Calculated properties

We ran HISS on interstitial H near the interface of pseudomorphic Si0.5Ge0.5 on Si(001) (1.4 Å into the Si0.5Ge0.5 from interface 1, bonded to 1 Ge + 1 Si at charge +1, bonded to 1 Si at charge -1) (remark: one site in one model; a metastable level in HSE06; its depth differs with its charge; the same calculation in HSE06 missed its lab check) and found that its defect transition level (+1/0) above E_V of Si0.5Ge0.5 is 0.69 eV.